According to DFT-r2SCAN, B4Np [P4/mbm] has an ωp of 2.30 eV, a root mean square (RMS) electron velocity on the Fermi surface of 3.21 ×10⁵ m/s, a ρ0 × λ of 31.6 ×10⁻¹⁶ Ω m², a ħω_p,min of 2.10 eV, a highest plasma frequency ωp in any direction of 2.65 eV and a ρ × λ (best axis) of 24.3 ×10⁻¹⁶ Ω m².

According to DFT-r2SCAN, Zn3Ga7 [C2/m] has an ωp of 9.63 eV, a root mean square (RMS) electron velocity on the Fermi surface of 13.3 ×10⁵ m/s, a ρ0 × λ of 7.52 ×10⁻¹⁶ Ω m², a ħω_p,min of 8.70 eV, a highest plasma frequency ωp in any direction of 10.14 eV and a ρ × λ (best axis) of 6.70 ×10⁻¹⁶ Ω m².

At the DFT-r2SCAN level, Fe6CoAl [P4/mmm] shows an ωp of 5.53 eV, a root mean square (RMS) electron velocity on the Fermi surface of 6.02 ×10⁵ m/s, a ρ0 × λ of 12.0 ×10⁻¹⁶ Ω m², a ħω_p,min of 5.39 eV, a highest plasma frequency ωp in any direction of 5.80 eV and a ρ × λ (best axis) of 11.3 ×10⁻¹⁶ Ω m².

At the r²SCAN+rVV10 level, Ba2LaTe3 [C2/m] shows an ωp of 2.91 eV, a root mean square (RMS) electron velocity on the Fermi surface of 5.82 ×10⁵ m/s, a ρ0 × λ of 34.5 ×10⁻¹⁶ Ω m², a ħω_p,min of 2.71 eV, a highest plasma frequency ωp in any direction of 3.00 eV and a ρ × λ (best axis) of 32.3 ×10⁻¹⁶ Ω m².

At the DFT-r2SCAN level, Pd2Pt2Ta3 [Cmmm] shows an ωp of 4.96 eV, a root mean square (RMS) electron velocity on the Fermi surface of 5.27 ×10⁵ m/s, a ρ0 × λ of 11.2 ×10⁻¹⁶ Ω m², a ħω_p,min of 2.56 eV, a highest plasma frequency ωp in any direction of 6.55 eV and a ρ × λ (best axis) of 6.65 ×10⁻¹⁶ Ω m².

At the DFT-r2SCAN level, GaO6PbTe [P-31c] shows an ωp of 2.65 eV, a root mean square (RMS) electron velocity on the Fermi surface of 3.80 ×10⁵ m/s, a ρ0 × λ of 28.0 ×10⁻¹⁶ Ω m², a ħω_p,min of 2.36 eV, a highest plasma frequency ωp in any direction of 3.15 eV and a ρ × λ (best axis) of 21.1 ×10⁻¹⁶ Ω m².

At the r²SCAN+rVV10 level, Ba8CuPd2 [C2/m] shows an ωp of 1.48 eV, a root mean square (RMS) electron velocity on the Fermi surface of 2.62 ×10⁵ m/s, a ρ0 × λ of 62.7 ×10⁻¹⁶ Ω m², a ħω_p,min of 1.33 eV, a highest plasma frequency ωp in any direction of 1.66 eV and a ρ × λ (best axis) of 51.5 ×10⁻¹⁶ Ω m².

According to DFT-r2SCAN, Ir5NbZr6 [Cmmm] has an ωp of 4.24 eV, a root mean square (RMS) electron velocity on the Fermi surface of 5.09 ×10⁵ m/s, a ρ0 × λ of 14.4 ×10⁻¹⁶ Ω m², a ħω_p,min of 3.91 eV, a highest plasma frequency ωp in any direction of 4.80 eV and a ρ × λ (best axis) of 11.6 ×10⁻¹⁶ Ω m².

At the DFT-r2SCAN level, HfInTi4 [Cmmm] shows an ωp of 2.30 eV, a root mean square (RMS) electron velocity on the Fermi surface of 2.06 ×10⁵ m/s, a ρ0 × λ of 20.9 ×10⁻¹⁶ Ω m², a ħω_p,min of 1.75 eV, a highest plasma frequency ωp in any direction of 2.59 eV and a ρ × λ (best axis) of 16.0 ×10⁻¹⁶ Ω m².

At the DFT-r2SCAN level, Rh3SnB [R-3m] shows an ωp of 2.89 eV, a root mean square (RMS) electron velocity on the Fermi surface of 2.71 ×10⁵ m/s, a ρ0 × λ of 17.8 ×10⁻¹⁶ Ω m², a ħω_p,min of 2.63 eV, a highest plasma frequency ωp in any direction of 3.35 eV and a ρ × λ (best axis) of 14.4 ×10⁻¹⁶ Ω m².

At the DFT-r2SCAN level, AuPd14Te [Amm2] shows an ωp of 2.83 eV, a root mean square (RMS) electron velocity on the Fermi surface of 2.03 ×10⁵ m/s, a ρ0 × λ of 15.2 ×10⁻¹⁶ Ω m², a ħω_p,min of 2.22 eV, a highest plasma frequency ωp in any direction of 3.13 eV and a ρ × λ (best axis) of 13.4 ×10⁻¹⁶ Ω m².

At the DFT-r2SCAN level, Si6V5W5 [Cm] shows an ωp of 2.28 eV, a root mean square (RMS) electron velocity on the Fermi surface of 2.11 ×10⁵ m/s, a ρ0 × λ of 21.6 ×10⁻¹⁶ Ω m², a ħω_p,min of 2.20 eV, a highest plasma frequency ωp in any direction of 2.37 eV and a ρ × λ (best axis) of 19.0 ×10⁻¹⁶ Ω m².